Computed values

rev-vdW-DF2 gives the band of the bend of OH bonded to three Hf (mixed with the antisymmetric Mo-O stretch of O bonded to Hf and Mo; motion of the slab's own bonds; the lower in wavenumber of 2 such; one mode per cell) at the reacting site after the step O-H* + O-MoO2Cl* → (O)2MoO2* + HCl (earlier: MoO2Cl2 binds at O-H and loses Cl as HCl) on hydroxylated m-HfO2(-111) (2.3 terminal OH and 2.3 μ-OH per nm²) (cell area 1.3 nm²) (remark: such values missed their lab check in r2SCAN+rVV10; other bonds also changed, which the equation doesn't show; the product may have lower forms; less sure, as it couples to atoms that were held) a harm. freq. of 629 cm^-1.